Simulation summary

BN (F-43m), coherent twin boundary on (111), a rotation twin, repeated every 36 Å by r²SCAN (remark: not checked against measurements; a shift away from the gap comes only from the repetition) → calculated narrowing of the energy gap E$_g$ -0.044 eV, valence-band offset relative to the perfect crystal (positive when the edge is higher) 0.014 eV, conduction band minimum relative to that of the pristine bulk 0.058 eV